Calculated properties

Na5P3O10 [#15] was studied in HSE06, where its calculated direct band gap equals 6.72 eV and its calculated E_gap with SO coupling equals 6.58 eV.
Within HSE06, NaLi4ReO6 [#12] is found to have a calculated direct band gap of 3.71 eV, a calculated E_gap with SO coupling of 3.63 eV and a calculated minimum direct band gap with spin-orbit coupling of 3.63 eV.
SrEuH2I2 [#99] was studied in HSE06, where its calculated direct band gap equals 2.87 eV and its calculated E_gap with SO coupling equals 2.48 eV.
Tl2CuHgCl6 [#12] was studied in HSE06, where its calculated direct band gap equals 2.44 eV and its calculated E_gap with SO coupling equals 2.42 eV.
KTc2O2F9 [#13] was studied in HSE06, where its calculated direct band gap equals 3.12 eV.
CsBiZnTe3 [#63] was studied in r2SCAN+rVV10, where its calculated direct band gap equals 0.89 eV and its calculated E_gap with SO coupling equals 0.29 eV.
TlGa3I4 [Cmmm] was studied in HSE06, where its calculated direct band gap equals 1.85 eV, its calculated E_gap with SO coupling equals 1.69 eV and its calculated minimum direct band gap with spin-orbit coupling equals 1.69 eV.
Within HSE06, BaHfSi3O9 [#188] is found to have a calculated direct band gap of 6.67 eV, a calculated E_gap with SO coupling of 6.48 eV and a calculated minimum direct band gap with spin-orbit coupling of 6.67 eV.
TiNb2O7 [Cm] was studied in GW (G0W0 from r2SCAN), where its calculated direct band gap equals 2.84 eV, its spectral weight of the quasiparticle peak at the VBM equals 0.69, its quasiparticle weight at the conduction band minimum equals 0.78, its calculated E_gap with SO coupling equals 2.84 eV and its calculated minimum direct band gap with spin-orbit coupling equals 2.84 eV.
Within r2SCAN+rVV10, K3CeDy3Se8 [#166] (remark: 4f levels left out) is found to have a calculated direct band gap of 1.09 eV.
W3MoSe8 [#187] was studied in GW (G0W0 from r2SCAN), where its calculated direct band gap equals 1.71 eV, its spectral weight of the quasiparticle peak at the VBM equals 0.76, its quasiparticle weight at the conduction band minimum equals 0.76, its calculated E_gap with SO coupling equals 1.32 eV and its calculated minimum direct band gap with spin-orbit coupling equals 1.50 eV.
Within HSE06, KVMoF6 [P312] is found to have a calculated direct band gap of 3.53 eV.
C26H34Br2N2 [#2] was studied in HSE06, where its calculated direct band gap equals 4.75 eV and its calculated E_gap with SO coupling equals 4.73 eV.
Ge2TeSe [#26] was studied in HSE06, where its calculated direct band gap equals 0.56 eV, its calculated E_gap with SO coupling equals 0.39 eV and its calculated minimum direct band gap with spin-orbit coupling equals 0.47 eV.
Li2AgPaSe4 [#10] was studied in HSE06, where its calculated direct band gap equals 1.14 eV, its calculated E_gap with SO coupling equals 0.99 eV and its calculated minimum direct band gap with spin-orbit coupling equals 0.99 eV.
Within HSE06, Mg2InCr3S8 [#166] is found to have a calculated direct band gap of 2.74 eV.
Within HSE06, SrZn2O3 [#71] is found to have a calculated direct band gap of 3.65 eV and a calculated E_gap with SO coupling of 2.99 eV.
CuGa2Se3Cl [#8] was studied in HSE06, where its calculated direct band gap equals 1.76 eV and its calculated E_gap with SO coupling equals 1.76 eV.
C9H9NO5S [#2] was studied in r2SCAN+rVV10, where its calculated direct band gap equals 2.77 eV.
MgSc2I6 [#12] was studied in HSE06, where its calculated direct band gap equals 0.44 eV and its calculated E_gap with SO coupling equals 0.42 eV.
Gd2V2O7 [#2] was studied in HSE06, where its calculated direct band gap equals 2.71 eV.
Rb3K3CdBr8 [R-3m] was studied in r2SCAN+rVV10, where its calculated direct band gap equals 3.98 eV.
PuSbI6 [#5] was studied in HSE06, where its calculated direct band gap equals 2.64 eV.
BiCdO2Cl [#11] was studied in HSE06, where its calculated direct band gap equals 4.29 eV, its calculated E_gap with SO coupling equals 4.06 eV and its calculated minimum direct band gap with spin-orbit coupling equals 4.19 eV.